Simulation summary

[PBE0-D3(BJ)//ωB97X-D3(BJ)] the gas-phase dissociative electron attachment e⁻ + HfCp(NH2)2 → Hf(NH2)2⁻ + Cp (remark: not checked against measurements): thermodynamic energy threshold E_thr at 0 K = 4.15 eV
[ωB97M-V//ωB97X-D3(BJ)] gas-phase reaction e + GeF(OH)3 → Ge(OH)3 + F⁺ + 2e (remark: not checked against measurements): thermodynamic energy threshold E_thr at 0 K = 22.86 eV